HSE06+D3(BJ) gives SnGeAs2Se2 [Pnna, No. 52] (remark: doubtful: it includes the strain energy of another functional's geometry) a mixing enthalpy with respect to Pnna GeAsSe and Pnna SnAsSe of 4.643 meV atom⁻¹.
LDA gives SnGe7As8Se8 [P2] a mixing enthalpy with respect to Pnna GeAsSe and Pnna SnAsSe of 3.085 meV atom⁻¹.